Simulation summary

| formula | symmetry | system | functional | remark | result |
|---|---|---|---|---|---|
| clean Si(111) 2×2, adatom/rest-atom reconstructed | - | C atom (bonded to H and 2 C, and to Si of the surface; one of 2 alike) of intact adsorbed aniline, adsorbate coverage of 0.65 per nm² | r2SCAN on r2SCAN+rVV10 geometries | the real surface's full reconstruction is left out | net Bader charge of the carbon atom in the ground state -0.53 e; net Bader charge of the core-ionized carbon atom, core-hole charge included -1.35 e; Bader electrons gained by the adsorbate upon core-hole creation (overestimates the charge transfer) 0.45; spread of the C 1s initial-state shifts across like atoms (highest minus lowest) 0.08 eV |
| α-cristobalite SiO2(101) slab with single (Q3) silanols at a coverage of 4.9 nm⁻² | - | C atom (in C7H14HfN3; bonded to 3 H and N; one of 2 alike) of the adsorbed product of the step O-Hf(C5H5)(NMe2)2* + N2H4 → O-Hf(C5H5)(NMe2)(NHNH2)* + HNMe2 (earlier: HfCp(NMe2)3 binds at O-H and loses NMe2 as HNMe2), adsorbate coverage of 0.61 per nm² | r2SCAN on r2SCAN+rVV10 geometries | the product may have lower forms | net Bader charge of the carbon atom in the ground state 0.34 e; net Bader charge of the core-ionized carbon atom, core-hole charge included -0.78 e; Bader electrons gained by the adsorbate upon core-hole creation (overestimates the charge transfer) 0.09 |
| hydroxyl-covered (0001) face of alpha-Al2O3 bearing 15.3 bridged OH groups per square nanometre | - | C atom (in a molecule with no bond to the surface; bonded to H, 2 C and Zr; one of 5 alike) of intact adsorbed ZrCp(NMe2)3, adsorbate coverage of 0.73 per nm² | r2SCAN on r2SCAN+rVV10 geometries | - | net Bader charge of the carbon atom in the ground state -0.22 e; net Bader charge of the core-ionized carbon atom, core-hole charge included -1.28 e; Bader electrons gained by the adsorbate upon core-hole creation (overestimates the charge transfer) 0.06; spread of the C 1s initial-state shifts across like atoms (highest minus lowest) 0.26 eV |
| amorphous HfO2 with a surface OH density of 6.7 nm⁻² | - | C atom (in a molecule with no bond to the surface; bonded to H, N and C; one of 2 alike) of intact adsorbed pyrrole, adsorbate coverage of 0.84 per nm² | r2SCAN on r2SCAN+rVV10 geometries | one small patch, and a learned potential made the glass | net Bader charge of the carbon atom in the ground state 0.27 e; net Bader charge of the core-ionized carbon atom, core-hole charge included -0.76 e; Bader electrons gained by the adsorbate upon core-hole creation (overestimates the charge transfer) 0.12; spread of the C 1s initial-state shifts across like atoms (highest minus lowest) 0.13 eV |
| Cu(111) (clean surface) | - | C atom (bonded to H, O and 2 C; C-O 1.44 Å, C-C 1.51 Å; one of 3 alike) of intact adsorbed Ti(OiPr)4, adsorbate coverage of 0.67 per nm² | r2SCAN on r2SCAN+rVV10 geometries | - | net Bader charge of the carbon atom in the ground state 0.50 e; net Bader charge of the core-ionized carbon atom, core-hole charge included -0.57 e; Bader electrons gained by the adsorbate upon core-hole creation (overestimates the charge transfer) 0.46 |
| 4H-SiC | P63mc | interstitial Rh, 4H polytype, charge -1 | r2SCAN | - | mean Bader charge per atom for 4 C atoms lying 2.1 Å from the defect center -2.51 e; mean Bader charge per atom for 6 Si atoms lying 2.3 Å from the defect center 2.64 e; mean Bader charge per atom for 5 C atoms lying 3.6 Å from the defect center -2.75 e; mean Bader charge per atom for 3 Si atoms lying 3.8 Å from the defect center 2.78 e; Bader charge on a single Si atom at 3.9 Å from the defect centre 2.78 e; mean Bader charge per atom for 4 C atoms lying 4.8 Å from the defect center -2.75 e |
| hydroxylated hexagonal La2O3(0001) (10.0 OH/nm²) | - | C atom (in CHO2; bonded to H and 2 O) of the adsorbed product of the step OH* + HCOOH → O2CH* + H2O, adsorbate coverage of 0.83 per nm² | r2SCAN on r2SCAN+rVV10 geometries | one of several forms of this termination; the surface is metastable, as it has a lower form; the product may have lower forms | net Bader charge of the carbon atom in the ground state 1.68 e |
| Ru(0001) (clean surface) | - | C atom (in C14H18Ru; bonded to 3 H and C; one of 2 alike) of reacted Ru(EtCp)2 (rearranged), adsorbate coverage of 0.99 per nm² | r2SCAN on r2SCAN+rVV10 geometries | other products may be lower | net Bader charge of the carbon atom in the ground state 0.04 e; spread of the C 1s initial-state shifts across like atoms (highest minus lowest) 0.06 eV |
| bare W(110) | - | C atom (bonded to H, 2 C and Ru; one of 4 alike) of intact adsorbed Ru(EtCp)2, coverage 0.88 per nm² | r2SCAN on r2SCAN+rVV10 geometries | partly dissociated, with a bond stretched by over 18% | net Bader charge of the carbon atom in the ground state -0.15 e; spread of the C 1s initial-state shifts across like atoms (highest minus lowest) 0.12 eV |
| Mo(110) (clean surface) | - | C atom (bonded to 3 H and C; C-C 1.51 Å; one of 3 alike) of intact adsorbed Hf(OEt)4, adsorbate coverage of 0.65 per nm² | r2SCAN on r2SCAN+rVV10 geometries | a charge-transfer final state, so the main line may lie higher | net Bader charge of the core-ionized carbon atom, core-hole charge included -1.09 e; Bader electrons gained by the adsorbate upon core-hole creation (overestimates the charge transfer) 0.49 |
| hydroxyl-covered monoclinic ZrO2(-111) with a bridging OH density of 4.5 × 10¹⁴ cm⁻² | - | C atom (bonded to 3 C and Pt) of intact adsorbed Pt(MeCp)Me3, adsorbate coverage of 0.75 per nm² | r2SCAN on r2SCAN+rVV10 geometries | - | net Bader charge of the carbon atom in the ground state -0.07 e; net Bader charge of the core-ionized carbon atom, core-hole charge included -1.20 e; Bader electrons gained by the adsorbate upon core-hole creation (overestimates the charge transfer) 0.09 |
| clean Cu2O(111) surface | - | C atom (in C5H8N2; bonded to 2 N, and to O of the surface) of reacted 1,3-dimethylimidazol-2-ylidene (turned into C5H8N2O (with O from the slab, with no bond to the surface)), adsorbate coverage of 0.81 per nm² | r2SCAN on r2SCAN+rVV10 geometries | another termination may be more stable; the surface is metastable, as it has a lower form; includes a rearrangement of the slab; other products may be lower | net Bader charge of the carbon atom in the ground state 1.89 e |